First-principles data

* CrW3 (space group Fm-3m, cubic), Ni substitutional on Cr, substitution level 1/8: r²SCAN density of states within about 0.4 eV of the Fermi level 0.551 states/eV per atom